Simulation summary

r²SCAN predicts that Sc₂Ni₃RhSi₄ (space group P-4m2) has an elastic tensor component C11 of 259 GPa, an elastic tensor component C12 of 101 GPa, an elastic tensor component C13 of 136 GPa, an elastic tensor component C33 of 250 GPa, an elastic tensor component C44 of 82.4 GPa and an elastic tensor component C66 of 89.6 GPa.

r²SCAN gives VFe4Pd (space group F-43m) an orbital-resolved DOS at E_F for V 3d (eV⁻¹ per V atom) of 0.71, an orbital-resolved DOS at E_F for Fe 3d (eV⁻¹ per Fe atom) of 0.44 and an orbital-resolved DOS at E_F for Pd 4d (eV⁻¹ per Pd atom) of 0.19.